Compound, Symmetry, Case, Functional, Remark, Result
C1 N1 Nb1 Ti1, R-3m, -, r2SCAN+SOC, -, theoretical bandgap 0.00 eV
BeZnTe2, Cm, -, r2SCAN, -, ΔE_f -0.50 eV atom⁻¹
TaPt2Cu intermetallic, I4/mmm, -, EAM (force field), doubtful: it relaxed to a cell whose proportions differ from the given one's by over 8%, bulk modulus B_0 211 GPa
Mo3Cu intermetallic, Cmmm, -, PBEsol, -, bulk modulus B_0 242 GPa
cadmium selenide CdSe, P4_2/mnm, strained +1.2% in shear between [110] and [001], HSE06, -, average nearest-neighbor distance 2.634 Å; minimum first-shell coordination distance d_min of Se 2.633 Å; maximum first-shell Se–neighbour separation r_max 2.695 Å
ordered In0.5Al0.5P, P-4m2, (100) in-plane biaxial strain of -1.5%, GFN1-xTB (tight binding), -, energy relative to the unstrained structure 3.974 meV per atom; average in-plane stress (σ_xx + σ_yy)/2 (tensile > 0) -1.796 GPa
Au1 Cl1 Cs1 I1, Cm, -, HSE06, -, theoretical bandgap 4.40 eV
Au2 S3 Sc2 Se1, Cm, -, PBEsol, -, hole effective mass m_h* harmonically averaged over directions 0.739 m₀; polycrystalline shear modulus in the Voigt-Reuss-Hill approximation 8.92 GPa; E_VRH 23.91 GPa; ν_VRH 0.340; longitudinal wave speed c_L in a polycrystal 2.522 km/s
sodium rubidium thallium fluoride NaRb2TlF6, R-3, -, SevenNet-0 (machine-learned potential), -, ΔE_f -2.45 eV atom⁻¹
sodium lithium tin bromide NaLiSn2Br6, R3, fixed NaLiSn2Cl6 cell, HISS+SOC, -, theoretical E_g (direct) 3.274 eV
rubidium magnesium antimonide RbMg4Sb3, R-3m, -, PBEsol, -, Debye temperature Θ_D from the average sound velocity 237.0 K
2H-Ag, -, (11-20) in-plane biaxial strain of +2%, LDA, -, density of states within about 0.2 eV of the Fermi energy 0.272 states/eV per atom; average electron speed at the Fermi level 13.79 10⁵ m/s; energy relative to the unstrained structure 8.401 meV per atom; average in-plane stress (σ_xx + σ_yy)/2 (tensile > 0) 4.259 GPa